First-principles data

a free-standing (101) film of 5 cation layers cut from tetragonal (P42/nmc) Hf0.5Zr0.5O2, indexed on a 3.6 × 3.6 × 5.2 Å cell, Hf and Zr in alternate planes, with 4 × (O added as a peroxide) on each face per 45 Å² cell / LDA on r²SCAN+rVV10 geometries (remark: not checked against measurements; the bare film is only metastable; it may have no barrier to the lower form; only metastable) / oxygen adsorption energy E$_{ads}$ per adatom in the peroxo configuration, with respect to the clean film and O$_2$ (exothermic if negative) 0.090 eV
free-standing (001) slab of polar orthorhombic (Pca21) ZrO$_2$ with 6 cation layers, 1 by 2 cell, polar axis c, positive face takes up 2 OH⁻ and negative face an equal number of H⁺ per 53 Å² cell / PBEsol on r²SCAN+rVV10 geometries (remark: not checked against measurements; rough, as the bare film leaves this phase) / energy of reaction of the pristine film with H$_2$O, per charge pair formed on its faces (negative if exothermic) -0.976 eV